half-Heusler VRuSb in F-43m by r²SCAN (remark: the crystal is unstable) => energy to give off solid Sb 0.09 eV per Sb atom